Computed values

r²SCAN+rVV10 run on Sc(NH3)Br3 (space group P-1), (010) surface, ending in Br over Br and H, from the bulk band edges finished: electron affinity χ = 4.11 eV